cesium plutonium sulfide CsPuS2 [R-3m, no. 166] | r2SCAN+rVV10 | conduction-band density-of-states effective mass 11 m0 | effective density of states at the conduction band edge at room temperature 8.9e+20 cm⁻³ | gap to the next-higher conduction band in the same spin channel 0.05 eV | exchange splitting between the conduction band minima of the two spin channels 0.61 eV | valence-band hole effective mass 0.72 m0 | density of states effective mass of holes 0.64 m0
BaHfV2O8 [P-3m1] | r²SCAN | conduction-band density-of-states effective mass 2.4 m0 | effective density of states at the conduction band edge at room temperature 9.2e+19 cm⁻³ | energy difference between the first and second conduction bands 0.00 eV | valence-band hole effective mass 2.3 m0 | density of states effective mass of holes 4.1 m0 | Nv at room temperature 2.1e+20 cm⁻³
lithium cadmium gallium oxide LiCd2GaO4 [I-4, no. 82] | r²SCAN | conduction-band density-of-states effective mass 0.28 m0 | effective density of states at the conduction band edge at room temperature 3.7e+18 cm⁻³ | energy difference between the first and second conduction bands 4.27 eV | valence-band hole effective mass 2.2 m0 | density of states effective mass of holes 2.7 m0 | Nv at room temperature 1.1e+20 cm⁻³
C10H17O2PS [C2, no. 5] | r2SCAN+rVV10 | conduction-band density-of-states effective mass 2.5 m0 | effective density of states at the conduction band edge at room temperature 1e+20 cm⁻³ | energy difference between the first and second conduction bands 0.26 eV | valence-band hole effective mass 12 m0 | density of states effective mass of holes 10 m0 | Nv at room temperature 8.5e+20 cm⁻³
strontium praseodymium copper telluride SrPrCuTe3 [Cmcm, no. 63] | r2SCAN+rVV10 | conduction-band density-of-states effective mass 0.69 m0 | effective density of states at the conduction band edge at room temperature 1.4e+19 cm⁻³ | energy difference between the first and second conduction bands 0.23 eV | valence-band hole effective mass 0.59 m0 | density of states effective mass of holes 0.73 m0 | Nv at room temperature 1.6e+19 cm⁻³
Gd3CmZr4O14 [R-3m, no. 166] | r²SCAN | conduction-band density-of-states effective mass 0.52 m0 | effective density of states at the conduction band edge at room temperature 9.3e+18 cm⁻³ | gap to the next-higher conduction band in the same spin channel 0.79 eV | exchange splitting between the conduction band minima of the two spin channels 0.04 eV | valence-band hole effective mass 8.3 m0 | density of states effective mass of holes 10 m0
K3NdSi2O7 [P63/mcm, no. 193] | r²SCAN | conduction-band density-of-states effective mass 0.59 m0 | effective density of states at the conduction band edge at room temperature 1.1e+19 cm⁻³ | energy difference between the first and second conduction bands 0.48 eV | valence-band hole effective mass 2.5 m0 | density of states effective mass of holes 2.9 m0 | Nv at room temperature 1.2e+20 cm⁻³
rubidium titanium fluoride RbTiF4 [Cmcm, no. 63] | r2SCAN+U | conduction-band density-of-states effective mass 30 m0 | effective density of states at the conduction band edge at room temperature 4.2e+21 cm⁻³ | gap to the next-higher conduction band in the same spin channel 0.00 eV | valence-band hole effective mass 14 m0 | density of states effective mass of holes 15 m0 | Nv at room temperature 1.5e+21 cm⁻³